[PBE0-D3(BJ)] the gas-phase reaction B(OMe)3 → B(OMe)2 + OMe (remark: not checked against measurements): BDE_298 = 534.5 kJ mol⁻¹, ΔS_rxn at 298 K and 1 bar = 184 J/(mol K)
[ωB97M-V//PBE0-D3(BJ)] gas-phase reaction Hf(NEtMe)(OMe)3 → Hf(OMe)3 + NEtMe (remark: not checked against measurements): BDE_298 = 375.4 kJ mol⁻¹, reaction Gibbs free energy at 298 K and 1 bar = 312 kJ mol⁻¹, reaction Gibbs free energy at 500 K and 1 bar = 266 kJ mol⁻¹, reaction Gibbs free energy at 700 K and 1 bar = 221 kJ mol⁻¹